Compound, Symmetry, Case, Method, Remark, Surface energy σ [J/m²]
Al1 B4 Mg1(11-20) surface, No. 191, 6.1 Å thick layer, PET-OMat-S (machine-learned potential), -, 2.4
Se1 Te2 Zn3(010) surface, No. 9, 18.8 Å thick layer, Stillinger-Weber (force field), -, 0.8
Ni1 S2 Te1(11-20) surface, No. 166, 3.4 Å thick layer, DFT-r2SCAN, -, 0.3
S2 Sn1 Sr1(100) surface, No. 31, 10.4 Å thick layer, MS-B86bl, doubtful: it includes the strain energy of another functional's geometry, 0.5
Ca2 Pd3(110) surface, No. 64, 4.7 Å thick layer, PET-OMat-S (machine-learned potential), -, 1.0
Cu1 In4 Y5(110) surface, No. 123, 9.9 Å thick layer, DFT-HSE06, doubtful: it includes the strain energy of another functional's geometry, 1.0
Pb1 Yb1(110) surface, No. 123, 12.5 Å thick layer, DFT-PBEsol, -, 0.7
SrRhBi, P21/m, "(100) surface, 10.9 Å film", WC, doubtful: it includes the strain energy of another functional's geometry, 0.6
Pt1 Sn6 Sr2(0001) surface, No. 164, 6.0 Å thick layer, PET-MAD-S 1.6 (machine-learned potential), -, 0.6
B1 La1 S3(100) surface, No. 11, 5.0 Å thick layer, LAK, doubtful: it includes the strain energy of another functional's geometry, 0.3
In3 Mg4(110) surface, No. 71, 7.8 Å thick layer, MACE-MPA-0 (machine-learned potential), -, 0.4
VPd5, Cmmm, "(010) surface, 5.7 Å film", DFT-PBEsol, -, 1.7
Nb1 O4 Y1(010) surface, No. 13, 10.8 Å thick layer, DFT-r2SCAN, -, 1.4
Ba1 Si1 Te3(100) surface, No. 2, 5.6 Å thick layer, SCAN+rVV10, doubtful: it includes the strain energy of another functional's geometry, 0.2
Ti1 Zn4 Zr5(110) surface, No. 123, 6.9 Å thick layer, HSE12, doubtful: it includes the strain energy of another functional's geometry, 1.8
Ba1 Ir1(10-10) surface, No. 194, 11.3 Å thick layer, DFT-PBEsol, "doubtful: the cells may differ in a second way, such as a distortion that only some of them made, so their differences needn't come from the stated change", 0.9